Computed values

Within transition-state theory on RPBE with PBEsol's prefactor, a single Ir adatom at an A step (with a square microfacet) of Rh(111) (remark: the same calculation in r2SCAN+rVV10 missed its lab check on barriers; the adatom is metastable, as it's lower once it enters or rearranges the surface) is found to have a hop frequency per pathway for crossing the descending step at 25 °C of 75 s⁻¹, a hop frequency per pathway for crossing the descending step at 100 °C of 9300 s⁻¹, a hop frequency per pathway for crossing the descending step at 250 °C of 2.2e+06 s⁻¹ and a hop frequency per pathway for crossing the descending step at 400 °C of 4.7e+07 s⁻¹.